Computed values

HfIrSiTe<sub>6</sub> (Pmn2<sub>1</sub>) by r2SCAN+rVV10 -> magnetic moment per atom 0.00 μ_B/atom
BaBiCuF<sub>7</sub> (Pc) by r²SCAN -> formation energy per atom -2.87 eV/atom
Co<sub>5</sub>Pd<sub>3</sub> (Cmmm) by r²SCAN -> atomic volume 12.9 Å³ per atom
B<sub>8</sub>O<sub>3</sub>S<sub>6</sub> (C2), treated as non-magnetic by r2SCAN+rVV10 -> elastic shear modulus 30.8 GPa, tensile modulus 74.8 GPa
La<sub>3</sub>Hf<sub>4</sub>N<sub>3</sub> (R3) by r²SCAN -> magnetic moment per atom 0.00 μ_B/atom
Cu<sub>3</sub>MgSi<sub>4</sub>O<sub>12</sub> (Pmma) by r2SCAN+U -> formation energy per atom -2.38 eV/atom
NiB<sub>8</sub> (P-1) by r²SCAN -> atomic volume 7.5 Å³ per atom
Pt<sub>4</sub>Ge (P4/nbm) by r²SCAN -> formation energy per atom -0.15 eV/atom